[PBEsol] TaNb5Fe2 (I4/mmm): transverse speed of sound in a polycrystal = 2.471 km/s, elastic Debye temperature = 330.4 K
[PET-OMAD-S (machine-learned potential)] monoclinic CsZnInBr₄Cl₂ (C2): transverse speed of sound in a polycrystal = 1.247 km/s, elastic Debye temperature = 128.4 K
[PBEsol] monoclinic BaTiV₂O₈ (C2/m): transverse speed of sound in a polycrystal = 2.763 km/s, elastic Debye temperature = 369.5 K
[PBEsol] monoclinic W₂S₃O₃ (C2/m): transverse speed of sound in a polycrystal = 2.438 km/s, elastic Debye temperature = 293.5 K
[MACE-MPA-0 (machine-learned potential)] cubic Co₄Hf₃Ga (Im3̄m): transverse speed of sound in a polycrystal = 2.242 km/s, elastic Debye temperature = 305.6 K
[PBEsol] Ca3GeS4 (Pmm2): transverse speed of sound in a polycrystal = 3.497 km/s, elastic Debye temperature = 413.1 K
[HSE06] orthorhombic TiRh₂Zn (Pmmm): transverse speed of sound in a polycrystal = 3.155 km/s, elastic Debye temperature = 436.2 K
[PBEsol] PdNi8 (I4/mmm): transverse speed of sound in a polycrystal = 3.210 km/s, elastic Debye temperature = 481.7 K
[SevenNet-l3i5 (machine-learned potential)] monoclinic Mg₈NiRh₃ (C2/m): transverse speed of sound in a polycrystal = 2.424 km/s, elastic Debye temperature = 314.4 K
[PBEsol] monoclinic ordered Ca₂MgTe₂.₅S₀.₅ (C2/m): transverse speed of sound in a polycrystal = 2.511 km/s, elastic Debye temperature = 273.1 K
[PBEsol] BeCdSnSiP4 (I-4): transverse speed of sound in a polycrystal = 3.273 km/s, elastic Debye temperature = 396.9 K
[PET-OMat-S (machine-learned potential)] trigonal BaFeRuO₆ (P312): transverse speed of sound in a polycrystal = 2.301 km/s, elastic Debye temperature = 311.1 K
[PBEsol] tetragonal Al₃AsSb₂ (P4̄m2): transverse speed of sound in a polycrystal = 2.779 km/s, elastic Debye temperature = 307.1 K
[PBEsol] Ga2AlBAs4 (I-42m): transverse speed of sound in a polycrystal = 3.263 km/s, elastic Debye temperature = 396.4 K
[SevenNet-0 (machine-learned potential)] tetragonal RuRh₃Sn₈ (P422): transverse speed of sound in a polycrystal = 1.493 km/s, elastic Debye temperature = 184.5 K
[PBEsol] monoclinic ordered Cd₀.₂₅Hg₀.₂₅Zn₀.₅Se (Cm): transverse speed of sound in a polycrystal = 1.773 km/s, elastic Debye temperature = 202.1 K